Simulation summary

HSE06 predicts that P in place of Si at the interface of SiO2 on Si(110), graded model (1.59×10¹⁴ per cm²) (remark: a nearly equal site gives another shift; includes band bending; an idealized interface; this method failed its lab check) has a dopant-induced potential step at the SiO2/Si interface (positive when SiO2 bands rise relative to Si) of -0.60 eV.